First-principles data

| Crystal | System | Functional | Remark | Result |
|---|---|---|---|---|
| the gas-phase reaction LaCp2(OH) → LaCp2 + OH | - | PBE0-D3(BJ) | not checked against measurements | reaction enthalpy for bond cleavage at 298 K 499.8 kJ/mol; ΔS_rxn at 298 K and 1 bar 118 J/(mol K) |
| the aqueous cleavage of the Si-N bond of Si(OH)3-NH2 (a cluster model of silicon nitride) by water (helped by NH3) | 3 further explicit waters, etchant at 1 mol/L, associative path | LC-ωPBE-D3(BJ)/SMD//B3LYP-D4 | this method missed its lab check; the change with temperature is unreliable; ωB97M-V's Si-N barriers are far below those from measured etch rates | lg(k/s⁻¹) per bond from Eyring theory at 80 °C and c(etchant) = 1 mol/L 5.0 |
| Mg substituting for one Ti atom at a depth of 1.3 Å in Al-terminated Al3Ti(110) | - | rev-vdW-DF2 | this method missed its lab check on pure metals | substitution energy E_sub (Mg on the Ti site, elemental solid reference states) 1.45 eV; ΔE_seg (this site minus the equivalent site at 4.0 Å depth) -0.04 eV |
| wz-Al0.75Sc0.25N:Mg,Si with 4.17% Mg and 4.17% Si as percentages of all cation sites | fully relaxed, single Al32Sc12Si2Mg2N48 SQS | LDA | not checked against measurements | cell parameter a 3.206 Å; unit-cell parameter c 4.940 Å |
| amorphous Si2N2O functionalized with NH2 at 1.7/nm², OH at 3.4/nm² and NH at 3.4/nm² | reaction O-H* + Si2H6 → O-SiH2(SiH3)* + H2, surface cell area 1.18 nm², p = 10 Pa | transition-state theory on rev-vdW-DF2//r2SCAN+rVV10 | this method missed its lab check on sticking probabilities; its edge-sharing tetrahedra may be unusually reactive; one patch of a glass that a learned potential made; the slab has a lower form | Ea(from adsorbed state, 250 °C) in the Arrhenius rate law 1.26 eV; decadic logarithm of the rate coefficient in s⁻¹ for reaction out of the adsorbed state at 250 °C -0.1; decadic logarithm of the reverse reaction rate constant, k in s⁻¹, at 250 °C -5.3; log10 of the reaction probability per surface collision at 250 °C -12.8 |
| reaction Ti(CH3CH(CH2)CH3)(CH3)Cl2* → Ti(CH3C(CH2)CH3)(CH3)Cl2* + H* on Al-terminated γ-TiAl(110) | - | optB88-vdW//rev-vdW-DF2 | the same calculation in rev-vdW-DF2 missed its lab check; further bonds break past the saddle | ETS − EIS, with the adsorbed reactant as initial state 0.88 eV |
| zinc-blende ZnSe | point defect N_Se | r2SCAN with HSE06 band edges | this method missed its lab check | most positive stable charge state 0.00 e; lowest thermodynamically stable charge state -1 e |
| amorphous Ga2O3 | O atom (bonded to 3 Ga; 3.82 Å from the defect) at an O vacancy (charge 0; the missing O was bonded to 3 Ga; nearest metals Ga at 1.4 Å, Ga at 1.6 Å, Ga at 2.1 Å, Ga at 3.0 Å and Ga at 3.4 Å) | LAK on r2SCAN geometries | such values missed their lab check; a learned potential made the glass | NQCC C_Q for ¹⁷O 4.82 MHz |